DFT results

compound, case, method, remark, result
(101) surface of α-cristobalite SiO2 bearing 2.4 trimethylsiloxy and 2.4 OH groups per square nanometer, "C atom (in C4H12N2Sn, which has no bond to the surface; bonded to 3 H and N; one of 4 alike) of reacted Sn(NMe2)4 (split into C4H12N2Sn (with no bond to the surface), C2H6N (on Si) and C3H9N (with CH3 from the slab, with no bond to the surface)), 0.61 nm⁻² coverage", PBEsol ΔSCF on r2SCAN+rVV10 geometries, "its lab check passed, but had no case like this; one of several forms of this termination; other products may be lower", "C 1s core-level binding energy (CLBE, from the surface's pre-adsorption vacuum level, aligned to one measured peak) 289.86 eV"
"Ru(0001), with a quarter layer of O in hcp hollows (2×2)", "C atom (bonded to 3 H and Si; C-Si 1.87 Å; one of 3 alike) of intact adsorbed SiMe4, coverage 0.99 per nm²", PBEsol ΔSCF on r2SCAN+rVV10 geometries, "its lab check passed, but had no case like this; the hole is probably overscreened in this small cell", C 1s XPS peak position on a Fermi-referenced binding-energy scale calibrated with one measured line 283.80 eV